{"compound": "alpha-MoO3", "space_group": "Pnma", "method": "r²SCAN+rVV10", "hole mass (harmonic mean over directions) [m_e]": 1.627}
{"compound": "In3Sb3Se2STe6", "system": "sheet", "method": "HSE06", "remark": "doubtful", "electron affinity [eV]": 4.87}
{"compound": "ZnMg₂O₃", "space_group": "Immm, no. 71", "system": "neutral Zn monovacancy (VZn), under +1.5% of biaxial strain in the (001) plane ({110} on the underlying cubic axes), 30-atom cell", "method": "PBE+D3(BJ)", "net spin moment of the cell [μB]": 1.998, "largest spin moment on one atom [μB]": 0.183}
{"compound": "β-GaNi", "method": "PBE", "density of states within about 0.4 eV of the Fermi level [states/eV per atom]": 0.474}
{"compound": "Al₂Ga₃InN₆", "space_group": "Cm, no. 8", "method": "r2SCAN", "theoretical widest gap near the Fermi level [eV]": 2.252, "theoretical gap between filled and empty levels [eV]": 2.252}
{"compound": "ordered Zr₀.₅Hf₀.₅O₂ (1 0 0)", "space_group": "I4̄m2, no. 119", "system": "8.0 Å film", "method": "revPBE", "electron affinity [eV]": 2.58}
{"compound": "Ga₂InAs₃", "space_group": "P3m1, no. 156", "system": "neutral Ga monovacancy (VGa) (site 1 of 4), 36-atom cell", "method": "PBE", "remark": "doubtful: the moment doesn't fit the electron count, so bands are partly filled on this k-mesh", "net spin moment of the cell [μB]": 0.772, "largest spin moment on one atom [μB]": 0.117}
{"compound": "CrB", "space_group": "Cmcm, no. 63", "system": "neutral Cr monovacancy (VCr), 24-atom cell", "method": "PBEsol", "density of states within about 0.4 eV of the Fermi level [states/eV per atom]": 0.619}
{"compound": "ordered Zr₀.₅Ti₀.₅Se₂", "space_group": "P2/m, no. 10", "system": "neutral Se monovacancy (VSe) (next to 2 Ti and 1 Zr), under +2.4% of biaxial strain in the (100) plane, 24-atom cell, from the pure elements", "method": "r2SCAN", "remark": "doubtful: it includes the strain energy of another functional's geometry", "formation energy [eV]": 2.16}
{"compound": "Pt4Ni4Ge3Si5", "space_group": "Pm", "method": "PBEsol", "lattice constant a [Å]": 5.416, "lattice constant b [Å]": 3.500, "lattice constant c [Å]": 11.71, "β of the conventional cell [°]": 90.39}
{"compound": "Mg₂Au₃", "space_group": "P3̄m1, no. 164", "system": "Pb-for-Mg substitution (PbMg), 25% Pb", "method": "PBEsol+D3(BJ)", "density of states within about 0.4 eV of the Fermi level [states/eV per atom]": 0.316}
{"compound": "4H-SnS₂", "method": "PET-MAD-S 1.6+D3(BJ) (machine-learned potential)", "volume [Å³/atom]": 23.0}
{"compound": "Ni₂Co₂YB", "space_group": "C222, no. 21", "method": "TPSS", "remark": "doubtful: it includes the strain energy of another functional's geometry", "energy of mixing from YNi4B and YCo4B in the P6/mmm structure [meV/atom]": 13.62}
{"compound": "In₅NP₃As (0 1 0)", "space_group": "Imm2, no. 44", "system": "4.1 Å film", "method": "r²SCAN+D3(BJ)", "surface energy [J/m2]": 0.69}
{"compound": "WN", "space_group": "P6₃mc, no. 186", "system": "neutral N monovacancy (VN), 36-atom cell, N-rich", "method": "PBE", "formation energy [eV]": 1.37}
{"compound": "VTaC₂", "space_group": "P4/mmm, no. 123", "method": "PBE", "theoretical band gap [eV]": 0.00}
{"compound": "InGaScAlO6", "space_group": "Cm", "method": "PBE", "electron effective mass [m_e]": 0.33}
{"compound": "ordered InGa₀.₅Al₀.₅O₃ (112̄0)", "space_group": "R3̄, no. 148", "system": "5.3 Å film", "method": "PBE", "remark": "doubtful: it includes the strain energy of another functional's geometry", "surface energy [J/m2]": 0.71}
{"compound": "ordered Ge₀.₆Si₀.₄", "space_group": "R3̄m, no. 166", "system": "neutral Si interstitial (Siᵢ), 30-atom cell", "method": "PBEsol", "largest shift of a host atom [Å]": 1.560}
{"compound": "FeTi2S4", "space_group": "C2/m", "system": "(001) surface, 15.2 Å film", "method": "AM05", "remark": "doubtful: it includes the strain energy of another functional's geometry", "surface energy [J/m2]": 1.64}
{"compound": "AlVO4", "space_group": "I-4m2", "system": "(100) surface, 3.7 Å film", "method": "PBE", "surface energy [J/m2]": 0.22}
{"compound": "Nb3CoNi7", "space_group": "Cm", "method": "PBE", "volume [Å³/atom]": 12.6}
{"compound": "Ta3NbN4O4", "space_group": "Cm", "method": "r2SCAN", "lattice constant a [Å]": 13.05, "lattice constant b [Å]": 3.858, "lattice constant c [Å]": 6.733}
{"compound": "SnO₂ (0001)", "space_group": "P3₁21, no. 152", "system": "12.8 Å film", "method": "r2SCAN", "ionization potential [eV]": 7.58, "lab value": "SnO2 (P42/mnm): ionisation energy 8.6 eV"}
{"compound": "Ba₃GeO₅", "space_group": "I4/mcm, no. 140", "method": "PBEsol", "lattice constant a [Å]": 7.233, "lattice constant c [Å]": 11.59, "density [g/cm³]": 6.186, "mean distance to the nearest neighbour [Å]": 2.177, "mean distance from Ge to its 4 nearest neighbours [Å]": 1.769, "lab value": "Ba3GeO5 (tetragonal): density 5.79 g/cm³"}
{"compound": "ZnCaSrN₂", "space_group": "Cmcm, no. 63", "method": "optB88-vdW", "volume [Å³/atom]": 17.9}
{"compound": "rock-salt CsCl", "space_group": "Fm-3m", "system": "S substituting for Cl, 1 in 16", "method": "PET-OMat-S (machine-learned potential)", "substitution energy [eV]": 3.24}
{"compound": "NbTiO₄ (1 0 0)", "space_group": "I4̄m2, no. 119", "system": "3.9 Å film", "method": "PBE", "surface energy [J/m2]": 0.49}
{"compound": "Ba2SrTi3O9", "space_group": "P4mm", "system": "neutral Ti vacancy (site 1 of 3), 30-atom cell, from the pure elements", "method": "r2SCAN", "remark": "doubtful: it includes the strain energy of another functional's geometry", "formation energy [eV]": 15.81}
{"compound": "Al₇Cu (0 1 0)", "space_group": "Cmmm, no. 65", "system": "17.3 Å film", "method": "PBE", "surface energy [J/m2]": 0.98}
{"compound": "Cu₂SO₄", "space_group": "Fddd, no. 70", "system": "freestanding sheet, 2 layers", "method": "r²SCAN+D3(BJ)", "mean distance to the nearest neighbour [Å]": 1.594, "height between the outermost atoms [Å]": 5.378, "mean spacing of the layers [Å]": 3.568}
{"compound": "Zn₄MgS₃O₂", "space_group": "Imm2, no. 44", "method": "PBEsol", "bulk modulus [GPa]": 92}